First-principles data

AuAg [Pmma] by LDA => density of electronic states g(E) within roughly 0.2 eV on either side of the Fermi level 0.282 states/eV per atom, mean Fermi speed 11.72 10⁵ m/s
tetragonal Ni₂RhRu [I-4m2], (100) face, slab thickness = 5.4 Å by BLYP (remark: doubtful: it includes the strain energy of another functional's geometry) => γ_surf 2.02 J m-2
rhombohedral O₄PuSr [R-3m], (11-20) face, slab thickness = 7.8 Å by PBEsol (remark: doubtful) => work function φ 3.88 eV
cubic Rh₃Ti [Pm-3m], molybdenum atom occupying a titanium lattice site, 1 out of 8 by PBEsol => ΔE_sub 1.20 eV
monoclinic Al₂As₃Ga₃P₂ [Cm] by mBEEF (remark: doubtful: it includes the strain energy of another functional's geometry) => formation energy per atom -0.54 eV atom⁻¹
tetragonal MgO₄Se [I-4], (100) face, slab thickness = 5.4 Å by vdW-DF3-opt1 (remark: doubtful: it includes the strain energy of another functional's geometry) => γ_surf 0.42 J m-2
tetragonal InIr₂U₂ [P4/mbm], (100) face, slab thickness = 7.6 Å by HSE06 (remark: doubtful) => work function φ 3.27 eV
K2PbSn2Se4 [C2/m], (010) surface, 4.2 Å film by HSE06 => computed smallest valence-to-conduction band gap at the same k-point 1.695 eV